amorphous InGaZnO4 cooled from the melt at 270 K/ps, O atom (bonded to 3 In and 1 Zn; 2.36 Å from the defect) at interstitial H (charge -1; as a hydroxyl; nearest metals Ga at 2.4 Å, In at 2.5 Å, Zn at 2.6 Å, In at 2.7 Å and Zn at 2.7 Å) by HSE06 on r²SCAN geometries (remark: such values missed their lab check; a learned potential made the glass; it may ionize in a larger cell; metals trap two of the electrons, and in HSE06 such forms are almost never as stable as charge +1; includes a lasting rearrangement of the glass) → ¹⁷O quadrupolar coupling constant C_Q 1.53 MHz